DFT results

Calculations on TlUF6 (R-3) with LDA+U (remark: doubtful) yield a G_VRH of 10.89 GPa, a polycrystalline Young's modulus (Hill) of 28.89 GPa, an elastic stiffness c11 of 60.03 GPa, an elastic stiffness c12 of 23.16 GPa, an elastic stiffness c13 of 9.45 GPa and an elastic stiffness c33 of 49.52 GPa. Calculations on GaYCl6 (Fm-3m) with r2SCAN yield a formation energy of -1.78 eV per atom.